Computed values

| formula | symmetry | theory | result |
|---|---|---|---|
| Na3Pb2PaSe6 | C2/m | r2SCAN+rVV10 | nearest neighbours (Pa–Se) 2.78 Å; nearest neighbours (Na–Se) 2.96 Å; nearest neighbours (Pb–Se) 3.03 Å |
| C13H14BrNO | P21 | r2SCAN+rVV10 | nearest neighbours (C–H) 1.08 Å; nearest neighbours (C–O) 1.22 Å; nearest neighbours (C–C) 1.33 Å; nearest neighbours (C–N) 1.37 Å; nearest neighbours (C–Br) 1.90 Å |
| AuPaBr6 | P-1 | r2SCAN+rVV10 | nearest neighbours (Au–Br) 2.42 Å; nearest neighbours (Pa–Br) 2.67 Å |
| Co5RhAl6 | Cmmm | r2SCAN | nearest neighbours (Co–Al) 2.45 Å; nearest neighbours (Rh–Al) 2.51 Å |